orthorhombic Ti₆TaIr₅ (Immm); r²SCAN; mean atomic volume 15.1 Å^3/atom
monoclinic Y₆SnTe₃S₂ (C2/m); r2SCAN+rVV10; mean atomic volume 26.4 Å^3/atom
orthorhombic Sr₃Zn₃Si₂ (Cmcm); r²SCAN; mean atomic volume 25.7 Å^3/atom
RbEuTe2O8 (C2/c); r²SCAN; mean atomic volume 13.7 Å^3/atom
trigonal RhCu₃Al₆ (P3m1); r²SCAN; mean atomic volume 14.8 Å^3/atom
SrMgAu (P-62m); r²SCAN; mean atomic volume 26.4 Å^3/atom
monoclinic TlNiSbS₃ (P2₁/m); r2SCAN+rVV10; mean atomic volume 25.0 Å^3/atom
monoclinic GaZr₅S₈ (C2/m); r²SCAN; mean atomic volume 22.0 Å^3/atom